{"compound": "Ta2Se3", "space_group": "P2_1/m", "system": "+1% uniaxial strain along [100]", "method": "AM05", "electronic DOS in a window of about ±0.2 eV centered on the Fermi energy [states/eV per atom]": 0.425}
{"compound": "ZrTa3Si2", "space_group": "Fmm2", "method": "AM05", "electronic DOS in a window of about ±0.2 eV centered on the Fermi energy [states/eV per atom]": 0.594}
{"compound": "Pt4PdNi5", "space_group": "P4/mmm", "method": "HSE", "electronic DOS in a window of about ±0.2 eV centered on the Fermi energy [states/eV per atom]": 0.362, "spin polarization near E_F [%]": -41.96, "largest atomic spin magnetic moment [μ_B]": 1.255}
{"compound": "Nb3Co2Cu", "space_group": "P4/mmm", "method": "r²SCAN", "electronic DOS in a window of about ±0.2 eV centered on the Fermi energy [states/eV per atom]": 0.936}
{"compound": "FeRhPdMn", "space_group": "I-4m2", "system": "at 6 GPa", "method": "r²SCAN", "remark": "doubtful: it relaxed to a cell whose proportions differ from the given one's by over 8%", "electronic DOS in a window of about ±0.2 eV centered on the Fermi energy [states/eV per atom]": 0.418, "average electron speed at the Fermi level [10⁵ m/s]": 4.755, "spin polarization near E_F [%]": 22.58, "largest atomic spin magnetic moment [μ_B]": 3.973}
{"compound": "CuO2F", "space_group": "C222_1", "method": "DFT-LDA", "electronic DOS in a window of about ±0.2 eV centered on the Fermi energy [states/eV per atom]": 0.184}
{"compound": "HfNiSi2", "space_group": "Cmcm", "method": "r²SCAN", "electronic DOS in a window of about ±0.2 eV centered on the Fermi energy [states/eV per atom]": 0.176, "Hill shear modulus [GPa]": 83.35, "Young's modulus (Voigt–Reuss–Hill average) [GPa]": 215.7, "Hill-averaged Poisson ratio": 0.294, "v_L (polycrystal) [km s⁻¹]": 5.782, "transverse sound velocity v_t of the polycrystalline aggregate [km s⁻¹]": 3.122}
{"compound": "IrCo2CuAl4", "space_group": "R-3m", "method": "HISS", "electronic DOS in a window of about ±0.2 eV centered on the Fermi energy [states/eV per atom]": 0.455}